Calculated properties

- non-crystalline As2Se3, one CH4 molecule: r2SCAN+rVV10 (remark: not checked against measurements; a learned potential made the glass; in some cells one of the path's saddles is unconfirmed, so the barrier may be too low, or a lower path may be missing) activation energy for permeation, from the gas phase to the top of the easiest path through the glass (median of 5 cells) 1.08 eV, zero-point-corrected permeation barrier (maximum along the most favorable pathway through the glass, referenced to the isolated gas-phase species, median of 5 simulation cells) 1.15 eV, diffusion energy barrier ΔE_diff (top of the easiest pathway through the glass, with the lowest-energy site as zero), median value for 5 cells 1.13 eV, ZPE-corrected diffusion barrier (highest point on the lowest-barrier path through the glass, relative to the most stable site, median of 5 cells) 1.18 eV